First-principles data

| compound | space group | case | functional | remark | result | measured |
|---|---|---|---|---|---|---|
| amorphous In-Ga-Zn-O (In:Ga:Zn = 3:2:1) | - | O atom (bonded to 1 In, 1 Ga and 1 Zn; 3.86 Å from the defect) at interstitial H (charge -1; as a hydroxyl; nearest metals Ga at 2.3 Å, Ga at 2.6 Å, Zn at 2.6 Å, Ga at 2.7 Å and In at 2.9 Å) | LAK on r²SCAN geometries | such values missed their lab check; a learned potential made the glass; it may ionize in a larger cell; metals trap two of the electrons, and in HSE06 such forms are almost never as stable as charge +1 | quadrupole coupling C_Q of ¹⁷O 5.18 MHz | - |
| a single Mg adatom on bare TaC(100) | - | - | r²SCAN+rVV10 | - | distance to the nearest C atom (at the easiest hop's saddle) 2.71 Å; height above the clean surface's outermost atom (at the easiest hop's saddle) 2.25 Å; Bader charge (at the easiest hop's saddle) 0.75 e; magnitude of its Hirshfeld spin moment (at the easiest hop's saddle) 0.00 μB | - |
| NiSi | Pnma | F randomly substituted for Si, Si-site fraction 12%, overall site fraction 6.2/100, no phonons, direction-averaged | PBEsol + Kubo-Greenwood | many defects may have changed form on relaxing; a cell changed shape, which a film might not allow | residual resistivity 143 μΩ cm; residual resistivity per defect concentration 23 μΩ cm per % of sites | - |
| wurtzite AlN | P63mc | aluminum vacancy defect complexed with zinc at the aluminum position (v_{Al}–Zn_{Al}), M_tot = 3 μ_B at q = -1, M_tot = 2 μ_B at q = -2 | HISS | the spin is unsure; the pair isn't bound at some charges; such values missed their lab check | vertical emission energy if radiative (electron capture at charge -1) 3.00 eV; vertical photoionization energy (electron release from charge -2) 4.66 eV; vertical emission energy if radiative (hole capture at charge -2) 1.96 eV; vertical photoionization energy (hole release from charge -1) 3.61 eV | - |
| monoclinic HfO2 | - | sulfur at the oxygen position complexed with lanthanum at the hafnium position (S_{O}–La_{Hf}), charge +1, on the O site with 3 Hf at 2.04 to 2.14 Å, atom: Hf with 6 O at 2.03 to 2.26 Å and 1 S at 2.52 Å, 2.3 Å from the defect | r²SCAN ΔSCF | such values missed their lab check, which had only other elements; the frozen core may make Hf's shifts 10 to 20% too large | core-level Hf 4f binding-energy shift (relative to the perfect crystal) 0.22 eV; initial-state part of the Hf 4f shift (relative to the perfect crystal) 0.38 eV; final-state (screening) part of the Hf 4f shift (relative to the perfect crystal) -0.16 eV | - |
| one Au adatom at the A step of Ti(0001), the step with a square microfacet | - | - | RPBE | the same calculation in r2SCAN+rVV10 missed its lab check on metal adatoms | adsorption energy at the step's foot, from the free atom (negative if bound) -4.045 eV | - |
| reaction MoO2(acac)2* + H* → MoO2(acac)* + Hacac* on Mo(111) | - | Hacac: acetylacetone (enol), acac: acetylacetonate | harmonic transition-state theory on r²SCAN+rVV10//rev-vdW-DF2 | the same calculation in rev-vdW-DF2 missed its lab check on barriers; probably too high; only an estimate, as no saddle converged | log10 of the forward rate constant in s⁻¹ (200 °C, per site at unit coverages) 3.2; log10 of the forward rate constant in s⁻¹ (300 °C, per site at unit coverages) 5.3; log10 of the forward rate constant in s⁻¹ (400 °C, per site at unit coverages) 6.8; log10 of the backward rate constant in s⁻¹ (300 °C, per site at unit coverages) 5.3 | - |
| wurtzite GaN | P63mc | molybdenum at the gallium position (Mo_{Ga}), charge +1, spin 1, about C3v symmetry, nucleus: N with 4 Ga at 1.94 to 1.95 Å, 4.98 Å from the atom with the most spin, mean of 3 alike | PBEsol on HSE06 geometries | - | isotropic ¹⁴N hyperfine coupling a 1.06 MHz; axial ¹⁴N hyperfine coupling b (A∥ = a + 2b) 0.14 MHz; quadrupole coupling eQVzz/h of ¹⁴N 0.17 MHz; net spin on the atom (in its Voronoi cell) 0.005 electrons | - |
| •N≡Si2Ga dangling bond with an added F, near the interface of Si3N4 on polar-face GaN | - | depth 1.1 Å in a-Si3N4 from interface 1 with the Ga face (0001) of GaN | TASK | one site in one model; a lower structure may be missing; the passivant doesn't stay bonded at the defect; the defect moves or rebonds away from this site; the same calculation in HSE06 missed its lab check | transition level above valence band of GaN (-1/-2) 1.12 eV | - |
| amorphous gallium-zinc oxide (5:1 Ga:Zn) | - | O atom (bonded to 3 Ga; 3.68 Å from the defect) at an O vacancy (charge +2; the missing O was bonded to 3 Ga; nearest metals Ga at 2.6 Å, Ga at 2.7 Å, Ga at 2.8 Å, Ga at 3.0 Å and Ga at 3.4 Å) | HSE06 on r²SCAN geometries | such values missed their lab check; a learned potential made the glass | quadrupole coupling C_Q of ¹⁷O -4.83 MHz | - |
| Co | Fm-3m | (132)-oriented surface, non-reconstructed, misoriented from the (111) plane | LDA on rescaled PBEsol geometries | not checked against measurements | surface energy 3.23 J/m² | Co (Fm-3m): mean surface energy 2.282 J/m² (high temperature, near melting point) |
| Ti3SiC2 | P63/mmc | palladium diffusing by the vacancy mechanism, occupying the Si lattice site, associated with a missing Si atom | PBEsol on r²SCAN geometries | not checked against measurements | solute-vacancy binding energy (positive if they attract) 0.01 eV | - |
| SiH3Cl on Si-terminated tetragonal WSi2(112) with 14.5 preadsorbed Si atoms/nm² | - | supercell area of 1.24 nm² | rev-vdW-DF2 | this method missed its lab check on clean surfaces; the surface itself rearranges; the layer rearranges into a lower form than its reference; an adsorbed state may be short-lived; the search may have missed a lower arrangement of the layer | adsorption energy (negative if bound) -0.57 eV; change in adsorption energy from the clean surface (positive if weaker) -0.23 eV | - |
| beta-Ga2O3 | C2/m | hafnium at the gallium position complexed with carbon at the oxygen position (Hf_{Ga}–C_{O}), charge -1, on the Ga site with 6 O at 1.94 to 2.08 Å and the O site with 4 Ga at 1.87 to 2.08 Å, atom: Ga with 1 C at 1.92 Å and 5 O at 1.93 to 2.48 Å, 1.9 Å from the defect | HSE06 ΔSCF on r²SCAN geometries | such values missed their lab check, which had only other elements | core-level Ga 2p binding-energy shift (relative to the same site in the perfect crystal) -1.13 eV; core-level Ga 2p binding-energy shift (relative to the mean over Ga's sites in the perfect crystal) -1.17 eV | - |
| InGaZnO4:Zr (R3m) at a doping concentration of 4.9×10²⁰ cm⁻³ (4% of In replaced) | - | crystal with separate Ga and Zn layers, neutral dopants in a periodic supercell, undoped r2SCAN lattice parameters, without SOC | TASK on r²SCAN geometries | not checked against measurements | number of free electrons per dopant 1 | - |
| Ga3AlP4 | P-43m | niobium at the aluminum position (Nb_{Al}), alloy with ordered site occupancies | HSE | - | emission width at 300 K (electron capture at charge +1) 0.21 eV | - |